DFT results

r²SCAN run on sigma-9 (114)[1-10] symmetric tilt grain boundary in bcc Mo containing Ar, Mo-site substitution at the loosest site, GB area per solute 0.84 nm² (remark: this method missed its lab check) finished: solute segregation energy, referenced to a substitutional site in bulk Mo (negative values favour segregation) = -2.71 eV